RPBE//rev-vdW-DF2 run on surface reaction SiHF_ads → SiH_ads + F_ads on CoSi2(110), Co/Si termination (remark: not checked against measurements) finished: reaction energy (each species adsorbed separately) = -0.26 eV
rev-vdW-DF2 run on reaction Al(N(CH3)2)(Me-amd)* → Al(N(CH3)2)* + Me-amd* on Al-terminated Ni2Al3(10-11), Me-amd: N,N'-dimethylacetamidinate (remark: this method puts whole depositions too far uphill) finished: reaction energy (each species adsorbed separately) = -0.21 eV
RPBE//rev-vdW-DF2 run on C5H5* → cyclo[CCHCHCHCH]* + H* on Si/Ti-terminated Ti5Si3(0001) (remark: not checked against measurements; the program warned about an electronic state) finished: reaction energy (each species adsorbed separately) = -0.69 eV
optB88-vdW//rev-vdW-DF2 run on adsorbed Al(CH3)I2 → adsorbed Al(CH3)I + adsorbed I on η2-CuAl(001) with Al/Cu termination, lattice axes labelled so that b < c < a (remark: this method puts whole depositions too far uphill) finished: reaction energy (each species adsorbed separately) = 0.10 eV